Calculated properties

C substituting for Si at the Σ11 (113)[1-10] symmetric tilt grain boundary in fluorite NiSi2 (one solute atom per 0.72 nm²) was studied in RPBE (remark: not checked against measurements; the solute relaxes over 1 Å off that site), where its segregation energy from its most stable form, off the lattice sites beside an empty Si site, in bulk NiSi2 (negative if bound) (most stable site) equals -1.82 eV.